First-principles data

HSE06+BSE predicts that C2H8BrN (C2/m) has a binding energy of the lowest Q = 0 exciton of 1.404 eV, an energy of the first bright exciton of 4.895 eV and a refractive index at 589 nm including excitonic effects of 1.793.